First-principles data

According to LAK on r²SCAN geometries, a Ga atom (neighbours O at 1.80, 1.91, 2.02, 2.03 and 2.04 Å; nearest metal Ga at 2.82 Å; 3.0 Å from the defect) at interstitial H (charge 0; as H on metal; nearest metals Zn at 2.0 Å, Zn at 2.1 Å, Ga at 2.8 Å, Zn at 2.9 Å and Ga at 3.0 Å) in amorphous In-Ga-Zn oxide (In:Ga:Zn = 2:2:1) (remark: a learned potential made the glass; the isotropic part lacks core polarization; this form is never the stable one in HSE06) has an isotropic hyperfine parameter for ⁶⁹Ga of -32.5 MHz, a gallium-69 principal hyperfine value of least magnitude of -30.9 MHz, a ⁶⁹Ga hyperfine principal value (intermediate in magnitude) of -33.0 MHz and a largest-magnitude principal value of the ⁶⁹Ga hyperfine tensor of -33.5 MHz.

According to harmonic transition-state theory on RPBE//rev-vdW-DF2, the reaction Ti(CH3)Cl* → TiCl* + CH3* on N/Ti-terminated TiN(100) has a log10 of the forward rate coefficient in s⁻¹ at 200 °C of -3.0, a log10 of the forward rate coefficient in s⁻¹ at 300 °C of -0.1, a log10 of the forward rate coefficient in s⁻¹ at 400 °C of 1.9 and a log10 of the reverse rate coefficient in s⁻¹ per surface site at 300 °C, for unit coverages of the reacting species of 9.8.

According to PBE0-D3(BJ), gaseous NiCl2(NHMe2) has an E(BS singlet) − E(triplet) of 38.6 kJ/mol.

At the PBEsol level, La,Gd-codoped t-HfO<sub>2</sub> (P42/nmc) with 3.12% La and 3.12% Gd on the cation sublattice and 1.56% of O sites vacant for charge compensation (zero pressure, one Hf<sub>30</sub>LaGdO<sub>63</sub> SQS) (remark: the same calculation in r2SCAN+rVV10 missed its lab check; the tetragonal cell is distorted, and is tetragonal only on average) shows an energy referenced to the polar Pca21 structure of 18.1 meV per formula unit.

At the ωB97M-V/C-PCM//B3LYP-D4 level, the Si-Si cleavage step of SiGe etching by aqueous HF (modeled with the SiH<sub>2</sub>(OH)-Si(SiH<sub>3</sub>)<sub>2</sub>GeH<sub>3</sub> cluster) (1 M etchant, 3 more waters treated explicitly, associative channel) (remark: this method missed its lab check) shows an effective activation Gibbs energy at 25 °C (maximum rise above the lowest preceding minimum, reactants included) of 66.1 kJ/mol and a base-10 logarithm of the per-bond Eyring rate in s⁻¹ at 25 °C and an etchant concentration of 1 mol L⁻¹ of 1.2.

According to PBE0-D3(BJ)/SMD//B3LYP-D4 with no outer waters, the aqueous conversion of [Ba(H2O)9]²⁺ (capped square antiprismatic, singlet) to [Ba(H2O)8]²⁺ (square antiprismatic, singlet) (balanced by liquid water) (remark: not checked against measurements) has a standard-state Gibbs free energy change (25 °C) of -6.4 kJ/mol.

According to PBEsol, Y-doped m-HfO<sub>2</sub> (P21/c), 12.5 cat% Y, with 3.12% compensating O vacancies (polar-phase (001) in-plane lattice, ε<sub>∥</sub> = 0%, this phase in its lowest-energy epitaxial orientation, single quasirandom Hf<sub>28</sub>Y<sub>4</sub>O<sub>62</sub> supercell) (remark: not checked against measurements) has a shortest pseudocubic lattice parameter of 5.055 angstrom, a middle pseudocubic lattice parameter of 5.239 angstrom and a maximum pseudocubic lattice parameter of 5.300 angstrom.

At the B2GP-PLYP-D3(BJ)//ωB97X-D3(BJ) level, gaseous SCl (name: sulfur monochloride) shows an adiabatic ionization potential of 9.52 eV and an EA_ad of 2.41 eV.

At the PBEsol ΔSCF on r²SCAN+rVV10 geometries level, an O atom (bonded to Mo; one of 2 alike) of intact adsorbed MoO2Cl2 on OH/H-terminated Si(100)-(2×1) (one of each per dimer, all OH on the same side of the dimer row) (surface concentration Γ = 0.85 nm⁻²) (remark: not checked against measurements; at best metastable, as a reacted form is lower; less sure, as electrons probably drifted into a level that the hole pulls down) shows an O 1s CLS vs. Mo-bonded O in gas-phase MoO<sub>2</sub>Cl<sub>2</sub> of -3.24 eV.

According to r²SCAN, the Li<sub>Zn</sub>–Zn<sub>Ga</sub> pair in IGZO (space group P2/m) (cation-ordered supercell, global-minimum configuration found per charge state) (remark: not checked against measurements) has a relaxation volume in charge state 0 of 5.1 Å^3, a dE_f/dε for biaxial strain in the (001) plane, tension positive, q = 0 of -77 meV/% and a strain coefficient of the formation energy for uniaxial stress along [100], tension positive, charge state q = 0 of -60 meV/%.

According to r²SCAN+rVV10, Mg-Si co-doped wurtzite AlN with 12.5% Mg and 12.5% Si on the cation sites (zero pressure, one Al<sub>36</sub>Mg<sub>6</sub>Si<sub>6</sub>N<sub>48</sub> SQS) has a mean BEC of N perpendicular to c of -2.52 e and a mean BEC of N along c of -2.67 e.

According to transition-state theory on ωB97M-V//r²SCAN+rVV10, RuO4 adsorbed on native oxide of tungsten, modeled as amorphous WO<sub>3</sub> with 4.1 OH per nm² (A = 1.46 nm², P = 10 Pa) (remark: not checked against measurements; one patch of a glass that a learned potential made) has a log10 of the fractional coverage of physisorbed or chemisorbed intact molecules in equilibrium with the gas at 250 °C, not counting reactions of -6.3.